{"formula": "TlNi2S2", "case": "(101) film, ~7 Å thick, outermost S replaced by O", "xc": "PBEsol", "magnetic moment [Bohr magnetons per atom]": 0.1}
{"formula": "Fe2RbAs2", "sg": "I4/mmm", "xc": "PBEsol", "magnetic moment [Bohr magnetons per atom]": 0.3}
{"formula": "(11-20) NiPtFe surface", "sg": "P3m1", "case": "4.0 Å thin film", "xc": "PBEsol", "magnetic moment [Bohr magnetons per atom]": 1.4}
{"formula": "(010) Pt2Mo-type Ni2V surface", "sg": "Immm", "case": "3.6 Å thin film", "xc": "r2SCAN", "magnetic moment [Bohr magnetons per atom]": 0.8}
{"formula": "(100) AlNiCo2 surface", "sg": "I4/mmm", "case": "7.0 Å thin film", "xc": "PBEsol", "magnetic moment [Bohr magnetons per atom]": 0.7}
{"formula": "(11-20) PdFe surface", "sg": "R-3m", "case": "9.3 Å thin film", "xc": "PBEsol", "magnetic moment [Bohr magnetons per atom]": 1.6}
{"formula": "NiCoFe2", "sg": "P4/mmm", "xc": "LDA", "magnetic moment [Bohr magnetons per atom]": 1.9}
{"formula": "(10-10) FePt surface", "sg": "R-3m", "case": "3.9 Å thin film", "xc": "PBEsol", "magnetic moment [Bohr magnetons per atom]": 1.8}
{"formula": "MnBi", "sg": "P63/mmc", "case": "(10-10) surface, 11.2 Å film", "xc": "WC", "magnetic moment [Bohr magnetons per atom]": 1.8}
{"formula": "Co", "case": "(110) film, about 8 Å thick, with Cu for the outermost Co", "xc": "PBE", "magnetic moment [Bohr magnetons per atom]": 1.1}
{"formula": "NbTiO4", "sg": "I-4m2", "xc": "PBEsol", "magnetic moment [Bohr magnetons per atom]": 0.1}
{"formula": "(11-20) GdKO2 surface", "sg": "R-3m", "case": "7.0 Å thin film", "xc": "r2SCAN", "magnetic moment [Bohr magnetons per atom]": 1.8}
{"formula": "VHfSe4", "sg": "P2/m", "case": "sheet, 1-layer", "xc": "PBE+D3(BJ)", "magnetic moment [Bohr magnetons per atom]": 0.2}
{"formula": "Ga2CoFe5Ti4", "sg": "Amm2", "xc": "PBE", "remark": "doubtful", "magnetic moment [Bohr magnetons per atom]": 0.6}
{"formula": "FeNbO2Se2", "sg": "P2/m", "case": "sheet, 2 layers", "xc": "rev-vdW-DF2", "magnetic moment [Bohr magnetons per atom]": 0.5}
{"formula": "CrSbS3", "sg": "P3m1", "case": "sheet, 2-layer slab", "xc": "LDA", "magnetic moment [Bohr magnetons per atom]": 0.6}